DFT results

We ran transition-state theory on rev-vdW-DF2//r²SCAN+rVV10 on the reaction Ta-N-H* + TiCl4 → Ta-N-TiCl3* + HCl (next cycle's ligand exchange; following N-H* + TaCl5 → N-TaCl4* + HCl and then N-TaCl4* + NH3 → N-TaCl3(NH2)* + HCl and then N-TaCl3(NH2)* + NH3 → N-TaCl2(NH2)2* + HCl and then N-TaCl2(NH2)2* + NH3 → N-TaCl(NH2)3* + HCl and then N-TaCl(NH2)3* + NH3 → N-Ta(NH2)4* + HCl; the grafted Ta is bonded to one NH of the surface) on (0001) face of β-Si3N4 bearing 6.0 NH2 and 6.0 NH per 100 Å² (periodic cell with a 1.50 nm² cross section) (remark: r2SCAN+rVV10 missed its lab check on barriers; a higher saddle may lie on the way; the products lie above the transition state; the saddle covers only a later part of the step) and found that its log10 of the rate constant of crossing the barrier in s⁻¹ from the start of the path at 100 °C is -0.1, its log10 of the rate constant of crossing the barrier in s⁻¹ from the start of the path at 200 °C is 2.8, its log10 of the rate constant of crossing the barrier in s⁻¹ from the start of the path at 300 °C is 4.8 and its log10 of the rate constant of crossing the barrier in s⁻¹ from the start of the path at 400 °C is 6.2.
When the reaction O-AlCl2* + H2O2 → O-AlCl(OOH)* + HCl (co-reactant's ligand exchange; following O-H* + AlCl3 → O-AlCl2* + HCl; the grafted Al is bonded to one O and one OH of the surface) on α-cristobalite SiO2(101) with 4.9 single silanols per nm² (1.63 nm² cell) is calculated with transition-state theory on RPBE//r²SCAN+rVV10 (remark: r2SCAN+rVV10 missed its lab check on barriers; a higher saddle may lie on the way), the log10 of the rate constant (s⁻¹) for reaction from the adsorbed state at 400 °C is 2.9.
We ran transition-state theory on HSE06-D3(BJ)//r²SCAN+rVV10 on the reaction SiH2I2(g) → SiH2I* + I* (dissociative adsorption; SiH2I goes to the Si rest atom and I to the Si adatom) at an adatom and the nearest rest atom (bare Si and bare Si) on 2×2 adatom structure of clean Si(111) (1.54 nm² slab cell) (remark: r2SCAN+rVV10 missed its lab check on barriers) and found that its log10 of the rate constant in s⁻¹ from the adsorbed state at 800 °C is 10.7 and its log10 of the rate constant in s⁻¹ from the adsorbed state at 1000 °C is 10.9.
When the reaction SiCl3* + H* → SiCl2* + HCl(g) (elimination from an adsorbed fragment; the group's Cl leaves with the other site's H, and its Si atom bonds to that site) at the two atoms of one dimer (Ge-SiCl3 and Ge-H) on otherwise H-saturated Ge(001)(2×1) (2.56 nm² slab cell) is calculated with transition-state theory on HSE06-D3(BJ)//r²SCAN+rVV10 (remark: not checked against measurements), the log10(k/s⁻¹) at 300 °C is -10.0, the log10(k/s⁻¹) at 400 °C is -6.4 and the log10(k/s⁻¹) at 500 °C is -3.7.